Simulation summary

[r2SCAN+rVV10] Ag1 Cl5 Fr2 (I4mm): average volume per atom = 33.5 Å3/atom
[r2SCAN+rVV10] K1 Sb1 Se3 Zn1 (P2₁/m): average volume per atom = 29.1 Å3/atom
[r²SCAN] Cd1 Cu1 O4 Sn1 (Imma): average volume per atom = 12.8 Å3/atom
[r2SCAN+rVV10] C₁₂H₁₂N₂O₂ (C2/c): average volume per atom = 8.6 Å3/atom
[r²SCAN] As1 C2 Zr3 (P6₃/mmc): average volume per atom = 15.3 Å3/atom
[r2SCAN+U+rVV10] Cl8 Mn2 Pb1 Tl1 (P3̄): average volume per atom = 27.7 Å3/atom
[r²SCAN] C1 Co1 Si2 V1 Y2 (Cm): average volume per atom = 16.1 Å3/atom
[r²SCAN] As1 P1 V1 (C2/m): average volume per atom = 14.7 Å3/atom
[r2SCAN+rVV10] As1 Cd1 Cl1 Se2 (C2/m): average volume per atom = 25.0 Å3/atom
[r2SCAN+rVV10] Ba4 Ge2 Se3 Te5 (P1): average volume per atom = 34.8 Å3/atom
[r²SCAN] Cu2 Hf3 Ir1 (P3̄m1): average volume per atom = 17.0 Å3/atom
[r²SCAN] O6 Sn1 Sr2 Y1 (P2₁/c): average volume per atom = 14.5 Å3/atom
[r2SCAN+U+rVV10] Rb2CuCl3F (Amm2): average volume per atom = 27.4 Å3/atom
[r²SCAN] MgNiRhIn (F-43m): average volume per atom = 15.0 Å3/atom
[r2SCAN+rVV10] K2 Pm1 Se4 Tb1 (P2/m): average volume per atom = 29.3 Å3/atom
[r²SCAN] Co4 Fe1 V3 (Amm2): average volume per atom = 11.7 Å3/atom